formula	space group	system	theory	result
Cd3ZnSe4	P-43m	-	r²SCAN	formation energy -0.77 eV/atom
AlGa5N6	Cm	-1.6% isotropic strain within the (001) plane	GGA-PBEsol	longest distance from Al to its first shell of neighbours 1.892 Å; strain normal to the (001) plane 1.209 %
Nb2ScKO6	Amm2	-	MACE-MPA-0 (machine-learned potential)	lowest optical phonon at the zone centre (negative if imaginary) 42.50 cm⁻¹
InScN2	P4/mmm	uniaxial strain ε = -1% along [110]	GW (G0W0@PBE)	theoretical band gap 1.18 eV
Pb4ReMnSr2	I-4m2	-	r2SCAN+rVV10	theoretical band gap 0.00 eV
Al4GaPAs4	R3m	-1% isotropic strain within the (0001) plane	r²SCAN	energy relative to the unstrained cell 2.503 meV/atom; mean in-plane stress, positive in tension -1.840 GPa
Ag3LiH4F8	R-3m	3 GPa	GGA-PBEsol	theoretical smallest direct gap 1.673 eV
HfNbTi2O8	P422	-1.6% biaxial strain in the (100) plane	GGA-PBEsol	largest spin moment on one atom 0.534 μB
NiSi2	Fm-3m	-3% strain along [001], no Poisson relaxation	GFN1-xTB (tight binding)	energy relative to the unstrained cell 4.117 meV/atom; uniaxial stress, positive in tension -3.382 GPa
Ti3SrBa2O9	Cmmm	-	r²SCAN	electron effective mass 0.63 m_e
Ga5InP3As3	Pm	uniaxial strain ε = -3% along [100]	GGA-PBEsol	longest distance from Ga to its first shell of neighbours 2.457 Å; mean transverse strain 0.740 %
AlGaAs2	P3m1	in the unit cell of GaAlP2	GGA-PBEsol	electron effective mass 0.32 m_e